First-principles data

Within PBEsol, the copper tantalum vanadium oxide CuTaVO6 in P1 (remark: not the ground state; doubtful: the cell and its end members may not have kept one structure) is found to have a mixing energy relative to CuV2O6 and CuTa2O6 in the P-1 structure of 18.96 meV atom⁻¹.